BeCs4As2 [R-3m, #166], using the Cs4BeP2 cell parameters
functional: r²SCAN
remark: without LO-TO splitting
top optical phonon: 809 cm-1